DD-PBE0 on HSE06 geometries gives Os on Zr's site in monoclinic ZrO2 (P21/c) (charge +1, spin 3/2, about C1 symmetry, nucleus: O with 1 Os at 2.03 Å and 3 Zr at 2.19 to 2.35 Å, 2.03 Å from the atom with the most spin) an isotropic ¹⁷O hyperfine coupling a of -3.57 MHz, an axial ¹⁷O hyperfine coupling b (A∥ = a + 2b) of 2.99 MHz, a quadrupole coupling eQVzz/h of ¹⁷O of -3.33 MHz and a net spin on the atom (in its Voronoi cell) of 0.098 electrons.
HSE06 gives Ga on Hf's site next to Sc on Hf's site in HfZrO4 (Pc) (polar orthorhombic phase, Hf and Zr in alternate (001) planes, charge -1, spin 1/2, about C1 symmetry, nucleus: O with 1 Hf at 2.03 Å, 1 Ga at 2.06 Å and 1 Zr at 2.15 Å, 2.52 Å from the atom with the most spin) (remark: this charge is never the stable one) an isotropic ¹⁷O hyperfine coupling a of -17.6 MHz, an axial ¹⁷O hyperfine coupling b (A∥ = a + 2b) of -15.3 MHz, a quadrupole coupling eQVzz/h of ¹⁷O of -2.05 MHz, a field-gradient asymmetry η of 0.45, a net spin on the atom (in its Voronoi cell) of 0.087 electrons and a net s spin on the atom (in its PAW sphere) of 0.003 electrons.
DD-PBE0 on HSE06 geometries predicts that a chlorine-on-oxygen substitution in C-type yttrium sesquioxide (charge 0, spin 1/2, about C1 symmetry, nucleus: O with 4 Y at 2.21 to 2.28 Å, 4.18 Å from the atom with the most spin) has an isotropic ¹⁷O hyperfine coupling a of -14.9 MHz, an axial ¹⁷O hyperfine coupling b (A∥ = a + 2b) of -3.80 MHz, a quadrupole coupling eQVzz/h of ¹⁷O of -0.92 MHz and a net spin on the atom (in its Voronoi cell) of 0.068 electrons.
PBEsol on HSE06 geometries predicts that a zirconium vacancy neighboring a fluorine-on-oxygen substitution in zirconium(IV) silicate (I4₁/amd, no. 141) (charge 0, spin 1/2, about C1 symmetry, nucleus: O with 1 Si at 1.61 Å and 2 Zr at 2.14 to 2.28 Å, 2.71 Å from the atom with the most spin) (remark: this charge is never the stable one) has an isotropic ¹⁷O hyperfine coupling a of -0.65 MHz, an axial ¹⁷O hyperfine coupling b (A∥ = a + 2b) of -7.71 MHz and a net spin on the atom (in its Voronoi cell) of 0.046 electrons.